DFT results

According to r2SCAN on r2SCAN+rVV10 geometries, a surface Ta atom (bonded to 10 Ta, and to 2 C and Pt of the adsorbate; 0.1 Å above the adsorbate-free surface's top heavy atom; one of 2 alike) beside reacted Pt(MeCp)Me3 (split into C8H13Pt (on Ta) and CH3 (on Ta)) on bare Ta(110) slab (surface concentration Γ = 0.81 nm⁻²) (remark: other products may be lower) has a Bader charge on Ta in the ground state of 0.48 e and a Ta Bader charge (core-hole state, incl. hole charge) of -0.25 e.